DFT-HSE06 predicts that a substitutional palladium impurity at the magnesium site (Pd_Mg) in B1 MgO (net spin moment: 2 μB for charge 0, 1 μB for charge -1) has a configuration-coordinate difference ΔQ between the q = 0 and q = -1 equilibrium geometries of 1.51 amu^½ Å and a largest atomic displacement between the 0 and -1 charge states of 0.18 angstrom.
r2SCAN + T-matrix gives a substitutional tungsten impurity at the hafnium site (W_Hf) in monoclinic HfO2 (defect charge of +2) (remark: not checked against measurements; the defect's scattering is probably a little low; a charged defect's resonance can depend on the cell's size; the change in the bonds probably reaches beyond the atoms calculated; the host's anharmonic force constants fit less well than usual) a lowest resonant phonon-scattering frequency, sharp or broad, from the scattering phase shifts of 8.0 THz.
RPBE on r2SCAN+rVV10 geometries gives a wurtzite AlN(0001) capacitor with shorted WSi2(110) electrodes (8 cation planes thick, tetragonal WSi2 strained to fit the film, abrupt single-domain model, polarized from bottom to top, with one N moved from the film's outermost layer into the electrode at the top interface, one per 75 Å², neutral cell) (remark: not checked against measurements; an electrode reconstructed) a N transfer energy from the film into the electrode of 4.30 eV.
HSE06 on r2SCAN geometries gives a Ga atom (neighbours O at 1.83, 1.85, 1.85 and 1.92 Å; nearest metal Zn at 2.71 Å; 7.12 Å from the defect) at an O vacancy holding one H (charge 0; as H on metal; the missing O was bonded to 2 Ga and 1 Zn; nearest metals Ga at 1.9 Å, Ga at 2.0 Å, Zn at 3.4 Å, Ga at 3.7 Å and Ga at 3.7 Å) in non-crystalline Ga-Zn oxide of metal composition Ga:Zn = 1:1 (remark: not checked against measurements; a learned potential made the glass; this method's Ga and In couplings were 30 to 70% too small in two measured radicals; the isotropic part lacks core polarization; this form is never the stable one in HSE06) an A_iso(⁶⁹Ga) of 28.6 MHz, a smallest-magnitude ⁶⁹Ga A-tensor principal value of 26.9 MHz, a gallium-69 principal hyperfine parameter A of intermediate magnitude of 27.4 MHz and a ⁶⁹Ga hyperfine principal value (largest in magnitude) of 31.6 MHz.
optB86b-vdW on r2SCAN geometries gives osmium diffusion via vacancies in TiSi (space group Pnma) (on the Ti site, paired with a V_Ti, axes b < c < a) (remark: not checked against measurements; activation energies built on it missed their lab check) an E_m along [010] of 3.22 eV, an upper limit on the migration energy for diffusion in all three dimensions of 3.69 eV and a peak energy of the highest impurity–vacancy exchange step, measured from the most strongly bound impurity–vacancy pair of 2.80 eV.
G0W0@ωB97X-D3(BJ)//ωB97X-D3(BJ) predicts that gaseous SI2 (name: sulfur diiodide) has a binding energy of occupied level 1 counted down from the HOMO, degenerate levels counted once of 8.8 eV, a binding energy of occupied level 2 counted down from the HOMO, degenerate levels counted once of 9.9 eV, a binding energy of occupied level 3 counted down from the HOMO, degenerate levels counted once of 10.4 eV, a binding energy of occupied level 4 counted down from the HOMO, degenerate levels counted once of 12.2 eV, a binding energy of occupied level 5 counted down from the HOMO, degenerate levels counted once of 12.9 eV and a binding energy of occupied level 6 counted down from the HOMO, degenerate levels counted once of 13.6 eV.
PBEsol ΔSCF on r2SCAN+rVV10 geometries predicts that a surface Ta atom (bonded to 5 N, and to Cl of the adsorbate; 0.6 Å below the adsorbate-free surface's top heavy atom; one of 3 alike) beside intact adsorbed SiHCl3 on clean c-TaN(100) with a distorted structure (adsorption density 0.65 nm⁻²) (remark: its lab check passed, but had no case like this; the thin slab distorts; the surface is metastable, as it has a lower form; partly dissociated, with a bond stretched by over 18%; the slab is probably too thin, so it may be 0.4 eV off; at best metastable, as a reacted form is lower) has a XPS chemical shift of Ta 4f7/2 from the substrate component of -0.07 eV.
DFT-PBEsol gives the band of the rock of GeH3 bonded to Si (mixed with the motion of the slab's own bonds; 2 modes per cell) at the reacting site after the step GeH4(g) → GeH3* + H* (at the two atoms of one dimer (bare Si and bare Sn)) on bare silicon (001) surface with a 2×1 reconstruction (computational cell 2.4 nm² in area) (remark: the product may have lower forms) a harmonic freq. (intensity-weighted avg.) of 453 cm^-1.